First-principles data

Within r²SCAN, ErBi2O4Br in P4/mmm (T = 300 K) is found to have a lattice thermal conductivity (a) of 9.2 W/(m K), a lattice thermal conductivity (b) of 9.2 W/(m K) and a lattice thermal conductivity (c) of 1.4 W/(m K). Within r²SCAN, HfTi3N4 in Cmmm is found to have a rms displacement along one axis at 298 K (Hf) of 0.050 Å, a rms displacement along one axis at 298 K (Ti) of 0.063 Å and a rms displacement along one axis at 298 K (N) of 0.059 Å. P-type conduction in Ir6Sn5B2 in P-62m was studied in r2SCAN + SOC (remark: The undoped crystal's own electrons and holes change the coefficient by 10 μV/K or more up to 10²¹ per cm³ at 300 K, up to 10²¹ at 600 K and up to 10²¹ at 900 K, and the second set's often at heavier doping and lower temperature too. Those values, of which some even have their sign reversed, hang on the overlap, and on giving electrons and holes the same relaxation time. r2SCAN can close a real gap. HSE06 gives these bands no gap), where its highest power factor over relaxation time (300 K) equals 0.74 ×10¹⁰ W/(m K² s), its highest power factor over relaxation time (600 K) equals 1.7 ×10¹⁰ W/(m K² s) and its highest power factor over relaxation time (900 K) equals 2.5 ×10¹⁰ W/(m K² s). Within r²SCAN, nitratine (NaNO3) in R-3c is found to have a rms displacement along one axis at 298 K (Na) of 0.138 Å, a rms displacement along one axis at 298 K (N) of 0.128 Å and a rms displacement along one axis at 298 K (O) of 0.161 Å. Within r2SCAN and HSE06, SrLaMgRuO6 in Pc (remark: signs depend on the cell's orientation) is found to have a piezoelectric stress coefficient (e11) of -0.18 C/m², a piezoelectric stress coefficient (e12) of -0.06 C/m², a piezoelectric stress coefficient (e13) of -0.02 C/m², a piezoelectric stress coefficient (e15) of -0.23 C/m², a piezoelectric stress coefficient (e24) of 0.18 C/m² and a piezoelectric stress coefficient (e26) of -0.08 C/m². Within r²SCAN, Y3AuO6 in P-1 (at 600 K) is found to have a median free path (heat carriers) of 37 nm, a median speed (heat carriers) of 3.1 km/s and a median lifetime (heat carriers) of 10 ps. Within r2SCAN + SOC, Ca3Te2S in P-3m1 is found to have a undoped Seebeck coefficient (a, 900 K) of -112 μV/K and a undoped Seebeck coefficient (c, 900 K) of -730 μV/K. N-type conduction in BaCa2Ti2H14 in I4/mmm was studied in r2SCAN + SOC, where its Seebeck coefficient at 900 K (doping 1e+18 per cm³) equals -654 μV/K, its Seebeck coefficient at 900 K (doping 1e+19 per cm³) equals -456 μV/K, its Seebeck coefficient at 900 K (doping 1e+20 per cm³) equals -262 μV/K and its Seebeck coefficient at 900 K (doping 1e+21 per cm³) equals -95 μV/K. Within r2SCAN+rVV10, In4Se3 in Pnnm is found to have a vibrational free energy (50 K) of 18 meV/atom, a vibrational free energy (100 K) of 11 meV/atom, a vibrational free energy (200 K) of -20 meV/atom, a vibrational free energy (298 K) of -61 meV/atom, a vibrational free energy (600 K) of -234 meV/atom and a vibrational free energy (1000 K) of -522 meV/atom. tetragonal Na3PS4 in P-421c was studied in HSE06, where its electronic permittivity equals 3.78, its refractive index equals 1.95, its birefringence equals 0.010, its reflectance below the gap equals 0.103 and its electronic polarisability equals 19.6 Å³ per formula unit. Within r2SCAN + SOC, holes in AgF in P63/mmc (remark: The undoped crystal's own electrons and holes change the coefficient by 10 μV/K or more up to 10¹⁹ per cm³ at 300 K, up to 10²⁰ at 600 K and up to 10²¹ at 900 K, and the second set's often at heavier doping and lower temperature too. Those values, of which some even have their sign reversed, hang on the gap, and on giving electrons and holes the same relaxation time. r2SCAN usually makes a gap too narrow. HSE06 gives these bands a gap of 1.43 eV) is found to have a Seebeck coefficient at 300 K (doping 1e+18 per cm³) of -133 μV/K, a Seebeck coefficient at 300 K (doping 1e+19 per cm³) of 241 μV/K, a Seebeck coefficient at 300 K (doping 1e+20 per cm³) of 360 μV/K and a Seebeck coefficient at 300 K (doping 1e+21 per cm³) of 182 μV/K. ScNiGe in Pnma was studied in r²SCAN, where its vibrational free energy (50 K) equals 34 meV/atom, its vibrational free energy (100 K) equals 31 meV/atom, its vibrational free energy (200 K) equals 16 meV/atom, its vibrational free energy (298 K) equals -11 meV/atom, its vibrational free energy (600 K) equals -135 meV/atom and its vibrational free energy (1000 K) equals -358 meV/atom.